Simulation summary

| formula | case | theory | remark | ⁷¹Ga quadrupolar coupling constant C_Q [MHz] |
|---|---|---|---|---|
| amorphous InGaZnO4 of low density (4.75 g/cm³) | Ga atom (bonded to 4 O; 3.24 Å from the defect) at interstitial H (charge -1; as H on metal; nearest metals In at 1.7 Å, In at 3.0 Å, Ga at 3.2 Å, In at 3.3 Å and Zn at 3.6 Å) | HSE06 on r²SCAN geometries | such values missed their lab check; a learned potential made the glass; usually not the lowest form at this charge | -15.7 |